Calculated properties

[HSE] monoclinic ZrO2 (P21/c), Ga on Zr's site next to a vacancy of O, charge 0, spin 1/2, on the O site with 3 Zr at a mean 2.09 Å, about C1 symmetry, nucleus: Zr with 6 O at 2.04 to 2.26 Å, with the most spin (remark: hardly checked against measurements for such a metal; this charge is never the stable one; much of the isotropic part may be the PAW potential's error; the isotropic part is numerically unsure by about 3 MHz; the orbital term is left out, and may be large; the isotropic part lacks core polarization): A(⁹¹Zr) principal value (smallest in magnitude) = -56.9 MHz, ⁹¹Zr principal hyperfine coupling constant of intermediate magnitude = -67.2 MHz, A(⁹¹Zr) principal value (largest in magnitude) = -102 MHz